First-principles data

L10 TiAl, As_Al, 6.25% As doping | OFR2 | density of states within about 0.4 eV of the Fermi level 0.802 states/eV per atom
RhPdBi4 [P4/mmm, tetragonal], Cd_Bi, 1 of 16 replaced | BEEF-vdW | density of states within about 0.4 eV of the Fermi level 0.514 states/eV per atom
CoAu2Cu3Sn6 [P3m1, trigonal], neutral V_Sn (site 3 of 6), 36-site supercell | BEEF-vdW | density of states within about 0.4 eV of the Fermi level 0.465 states/eV per atom
LaNbPO [P4/nmm, tetragonal], N_O, 1 of 8 replaced | DFT (PBEsol) | density of states within about 0.4 eV of the Fermi level 0.401 states/eV per atom